intermetallic Au4Ga [I-42m] by r2SCAN meta-GGA -> density of states within about 0.2 eV of the Fermi level 0.355 states/eV per atom
NpI3, sheet by r2SCAN meta-GGA -> net magnetic moment 1.00 μB/atom
SrCaO4 [C2] by HSE06 hybrid DFT -> theoretical smallest direct gap 5.600 eV
Ba4Al6O12Te [I-43m] by DFT (PBEsol) -> formation energy -2.99 eV/atom
V3WSi2C6 [P3m1], P3m1 order with 8% unlike pairs by r2SCAN meta-GGA -> spin polarisation near the Fermi level 13.10 %, largest spin moment on one atom 0.495 μB
CsMnBr3 [P63/mmc], -2% biaxial strain in the (0001) plane by HISS (remark: not the ground state) -> theoretical band gap 4.34 eV
TiIrO4 [I41md] by DFT (PBEsol) -> volume 10.5 Å³/atom
scandium tantalum oxide (ScTaO4) [Cmmm], +1% uniaxial strain along [010] by DFT (PBEsol) -> theoretical band gap 2.54 eV
lanthanum oxide (LaO3) [Cmcm] by SG4 -> volume 13.1 Å³/atom
intermetallic RuIrNi3Al5 [P4mm] by DFT (PBEsol) -> volume 12.4 Å³/atom
calcium iridium bismuth oxide (Ca2IrBiO6) [R-3] by DFT-LDA -> density of states within about 0.2 eV of the Fermi level 0.593 states/eV per atom
intermetallic NbCo3 [I4/mmm] by WC -> net magnetic moment 0.46 μB/atom; vs observed: NbCo3 (C15, Fd-3m): saturation moment per atom 0.128 μB
Nb2CoNi2Si4 [P3m1] by PET-OMat-S (machine-learned potential) -> lowest optical phonon at the zone centre (negative if imaginary) 87.30 cm⁻¹
Ba2SrCaSe3S [C2/m], C2/m order with 50% unlike pairs by r2SCAN meta-GGA -> formation energy -2.35 eV/atom
BaNbP2O8 [P-3m1], +1.12% shear strain between [0001] and [1-100] by DFT (PBEsol) -> energy relative to the unstrained cell 0.240 meV/atom, shear stress 0.473 GPa
yttrium aluminum telluride (Y3AlTe6) [R-3] by GW (G₀W₀@HSE06) -> theoretical band gap 1.39 eV
Sr3In2O5Te [P4/mmm] by DFT (PBEsol) (remark: doubtful: the gap is so narrow that the bands may be crossed or inverted) -> theoretical band gap 0.07 eV
cadmium gold fluoride (CdAuF5) [P-1] by CAM-B3LYP -> theoretical band gap 7.48 eV
intermetallic Hg7Cu [I4/mmm] by r2SCAN meta-GGA (remark: doubtful: it relaxed to a cell whose proportions differ from the given one's by over 8%) -> density of states within about 0.2 eV of the Fermi level 0.324 states/eV per atom
lutetium zirconium silicide (LuZrSi2) [Amm2] by DFT-LDA -> theoretical band gap 0.00 eV
Pt7Ag [Fm-3m] by EAM (force field) -> volume 15.0 Å³/atom
zirconium niobium chromium nitride (Zr2Nb3CrN6) [P3m1] by MACE-MPA-0 (machine-learned potential) -> elastic constant C44 149.5 GPa, Poisson's ratio (Hill average) 0.336, longitudinal speed of sound in a polycrystal 7.383 km/s, transverse speed of sound in a polycrystal 3.669 km/s, elastic Debye temperature 551.4 K
C16H8Se3 [P212121] by HSE06+D3(BJ) -> mean electron effective mass 2.99 m_e
vanadium sulfide (V5S8) [C2/m], +1.5% biaxial strain in the (100) plane, other dimensions held by HSE06 hybrid DFT -> theoretical band gap 0.80 eV